When a Si atom (bonded to 1 O at 1.68 Å and 2 Si at 2.40 Å; 2.5 Å from the defect's centre; 1.3 Å into the Si from the interface) at a regular Si-Si bond with added H (charge -1; 1.2 Å into the Si from the interface) in a stack of nitrided SiO2 on Si(001) is calculated with PBEsol ΔSCF on HSE06 geometries (remark: atoms' shifts narrowly missed their lab check; one small model of the interface; atoms move off their sites; the frozen core made Si's shifts 12% too large in test molecules), the ΔBE (Si 2p, same atom, with defect minus without) is -0.94 eV, the initial-state component of the Si 2p CLS vs. the same atom in the defect-free cell is -0.84 eV and the Si 2p ΔBE, final-state part (with defect minus without, same atom) is -0.10 eV.